Calculated properties

At the WC level, Ti(Ta) in AlPt₉Ta₂ (P4/mmm) (1 out of 4) (remark: doubtful: it includes the strain energy of another functional's geometry) shows a substitution energy of -1.29 eV.